Simulation summary

At the one-shot HSE06 on r²SCAN+rVV10 orbitals and geometries level, a free-standing rutile (P42/mnm) TiO<sub>2</sub>(110) slab with 6 cation layers (2×1, bare, 2 Nd for Ti and 1 O vacancy per cell (38 Å²), dopants in the cation layer just beneath the outermost one) (remark: the same calculation in r2SCAN+rVV10 missed its lab check) shows an E<sub>seg</sub>, energy with the dopants at the segregated site minus that with them at the film center of 0.053 eV per Nd.